r2SCAN+U shifted to the HSE06 gap gives Sr2MnSnO6 [P4/mmm] a calculated absorption onset relative to the band gap of 0.56 eV, a direct optical absorption onset E_onset at 10 μm⁻¹ of 2.32 eV, an α_direct at λ = 589 nm of 0.055 per μm and a η_max of an ideal 0.5 μm thick solar cell (direct transitions only) of 13.0 %. HSE06 gives AcOsSiH [P4/nmm] a calculated VBM–CBM gap of 0.00 eV. r²SCAN predicts that MgZn2TeO6 [C2/c] has a nearest-neighbour Te–O distance of 1.91 Å, a nearest-neighbour Zn–O distance of 1.92 Å and a nearest-neighbour Mg–O distance of 2.04 Å. r²SCAN gives Ir₄ZrMg₃ [Im-3m] an average volume per atom of 15.5 A^3/atom.